Computed values

compound, space group, case, theory, remark, energy of formation [eV/atom]
Sn2PbCaO6, "Amm2, No. 38", -, MACE-MPA-0 (machine-learned potential), -, -1.9
Co3Zr3Ge2Si, "P-6, No. 174", -, MACE-MPA-0 (machine-learned potential), -, -0.7
Al3B5Sb8, P3m1, -, r²SCAN+D3(BJ), -, 0.4
Ta2Nb2AsBi3, "C2, No. 5", -, LDA, -, 0.2
ilmenite CdSnO3, R-3, -, LDA, doubtful: it includes the strain energy of another functional's geometry, -1.8
SnSe2, -, sheet, PBE, -, -0.3
Hg2SeTe, "R3m, No. 160", -, PET-OMat-S+D3(BJ) (machine-learned potential), -, -0.1
Hf3Zr2N5, C2/m, -, optB88-vdW, doubtful: it includes the strain energy of another functional's geometry, -2.2
In3GaTe4, P3m1, -, PBE+D3(BJ), -, -0.3
WGa3Al3O12, "R3, No. 146", -, PBE, doubtful: it includes the strain energy of another functional's geometry, -2.2
cubic ZrPbO3, "Pm-3m, No. 221", initialized in Pm-3m symmetry, PBEsol, doubtful: it includes the strain energy of another functional's geometry, -2.5
Ge9C, "R3m, No. 160", -, r2SCAN, doubtful: it includes the strain energy of another functional's geometry, 0.3